When Fe2CoNi4 in Imm2 (on the lattice of Fe2PtNi4) is calculated with HISS, the theoretical bandgap is 0.0 eV.
We ran TM on LaTlInSbSe<sub>4</sub> in P2/m, no. 10 and found that its theoretical bandgap is 0.0 eV.
We ran HSE06 hybrid DFT on NaLiZrF<sub>6</sub> (sodium lithium zirconium fluoride) in P312, no. 149 and found that its theoretical bandgap is 9.1 eV.
We ran HSE12s+SOC on MgScIr4 in F-43m and found that its theoretical bandgap is 0.0 eV.
We ran DFT-LDA on C<sub>4</sub>H<sub>10</sub>S in P1, no. 1 and found that its theoretical bandgap is 4.4 eV.
When PtSCl<sub>2</sub> in P-1, no. 2 ((100) in-plane biaxial strain of +2.4%, no out-of-plane cell relaxation) is calculated with rev-vdW-DF2, the theoretical bandgap is 1.6 eV.
When NaTiSe<sub>4</sub> (sodium titanium selenide) in P2<sub>1</sub>/c, no. 14 ((010) in-plane biaxial strain of +3%, no out-of-plane cell relaxation) is calculated with DSH, the theoretical bandgap is 2.2 eV.
When ordered Mo<sub>0.75</sub>W<sub>0.25</sub>O<sub>3</sub> in Cm, no. 8 is calculated with GW (G0W0@HSE06), the theoretical bandgap is 3.5 eV.
When InBiSe2 in Cm is calculated with r2SCAN meta-GGA, the theoretical bandgap is 0.0 eV.
When YbRuIn<sub>2</sub> intermetallic in Cmcm, no. 63 (at the lattice parameters of YbNiIn<sub>2</sub>) is calculated with HSEsol, the theoretical bandgap is 0.0 eV.
We ran HSEsol on Co<sub>6</sub>Mg<sub>3</sub>Al<sub>2</sub>Si (cobalt magnesium aluminum silicide) in Immm, no. 71 (at p = 3 GPa) and found that its theoretical bandgap is 0.0 eV.
We ran r2SCAN-L on Ti6VAl5 in P2/m and found that its theoretical bandgap is 0.0 eV.